Compound	Symmetry	Method	Remark	ω_max(Γ) [cm-1]	measured
SnO2	C2221, no. 20	PET-OMAD-S (machine-learned potential)	without LO-TO splitting	915	SnO2 (rutile, P42/mnm): highest zone-centre phonon 776 cm⁻¹ (single crystal, B2g, Raman)